{"formula": "alpha-quartz SiO2", "sg": "P3221", "case": "interstitial Na, charge 0, spin 1/2, about C1 symmetry, nucleus: O with 2 Si at 1.60 to 1.76 Å and 1 Na at 2.42 Å, 1.76 Å from the atom with the most spin", "xc": "DFT-HSE06", "remark": "this charge is never the stable one", "PAW-sphere p spin population of the atom [electrons]": 0.082}
{"formula": "monoclinic HfO2", "sg": "P21/c", "case": "interstitial N next to interstitial N, charge -1, spin 1/2, about Ci symmetry, nucleus: O with 3 Hf at 2.06 to 2.11 Å and 1 N at 2.34 Å, 2.34 Å from the atom with the most spin, mean of 2 alike", "xc": "DFT-HSE06", "PAW-sphere p spin population of the atom [electrons]": 0.015}